First-principles data

GFN1-xTB (tight binding) run on CuAu-I GaAlAs2, biaxial ε∥ = -0.75%, (100) plane finished: cell volume per atom = 23 A^3/atom
PET-MAD-S 1.6 (machine-learned potential) run on Zn8S5Te3 [P3m1] (remark: without LO-TO splitting) finished: highest phonon wavenumber at q = 0 (without LO–TO splitting) = 333 cm-1
DFT-HSE06 run on Heusler TaCo2Ga, biaxial ε∥ = -3.6%, (001) plane finished: mean density of states in a window of roughly ±0.2 eV centred on EF = 0.158 states/eV per atom, spin polarization around the Fermi energy = 66.26 %, maximum site-projected spin moment = 1.317 μB, strain energy Es = 31.57 meV/atom, direction-averaged in-plane stress σip (positive for tension) = -10.89 GPa
DFT-r2SCAN run on LaPt4Pd [F-43m] finished: lattice constant a = 7.593 Å, calculated density = 15.56 g/cc, average nearest-neighbor distance ⟨dNN⟩ = 2.833 Å
DFT-PBEsol run on Cs2SeI4 [I4/mmm] finished: C33 = 13.68 GPa, C44 = 5.60 GPa, polycrystalline Poisson's ratio ν (Hill average) = 0.250, longitudinal wave velocity of the polycrystalline aggregate = 1.848 km/s, transverse sound velocity vt of the polycrystalline aggregate = 1.066 km/s, elastic Debye temperature θD = 96.03 K
DFT-r2SCAN run on LaZnGa [Imm2] finished: calculated density = 6.743 g/cc, average nearest-neighbor distance ⟨dNN⟩ = 2.787 Å, lattice constant a = 4.627 Å, lattice parameter b = 7.683 Å, lattice constant c = 7.592 Å, average La-site bond length (first coordination sphere) = 3.368 Å
DFT-PBEsol run on CsSrIrH6 [F-43m] (remark: without LO-TO splitting) finished: highest phonon wavenumber at q = 0 (without LO–TO splitting) = 1992 cm-1
DFT-PBEsol run on TiPdAu [I4mm], biaxially strained by -1.5% in the (110) plane, cell otherwise fixed finished: lowest Γ-point phonon frequency excluding acoustic modes (imaginary reported as negative) = 139.9 cm-1
TASK run on VHf2S3Se3 [P3m1], fixed VPt2S3Se3 cell finished: mean density of states in a window of roughly ±0.2 eV centred on EF = 0.228 states/eV per atom, spin polarization around the Fermi energy = 77.00 %, maximum site-projected spin moment = 1.764 μB
r2SCAN+rVV10 run on GaBNP [Pmc2_1], fixed AlBNP cell finished: computed minimum vertical band gap = 0.559 eV
DFT-HSE06 run on vanadium tetraphosphide [C2/c], biaxial ε∥ = -2.4%, (100) plane (remark: without LO-TO splitting) finished: highest phonon wavenumber at q = 0 (without LO–TO splitting) = 535 cm-1
DFT-r2SCAN run on AlPOSe3 [P1] (remark: without LO-TO splitting) finished: highest phonon wavenumber at q = 0 (without LO–TO splitting) = 966 cm-1